DFT results

| crystal | space group | case | theory | volume [Å³/atom] |
|---|---|---|---|---|
| ScFe$_{2}$Co$_{2}$Ge$_{2}$ | Pnnm | - | PBE | 14 |
| BaPbOS | R3m | +2% [0001] uniaxial strain | PBE | 25 |